First-principles data

HSE predicts that a neutral Sn antisite on the Se site (Sn_Se) (site 2 of 2) in Sn5GeSe6 (space group No. 12) (36-atom simulation cell) has a calculated gap between filled and empty levels of 0.000 eV.